Calculated properties

At the PET-OMat-S (machine-learned potential) level, Pb4S5Sn (110) [I4/m] (19.7 Å thick film) shows a surface energy of 0.22 J/m2.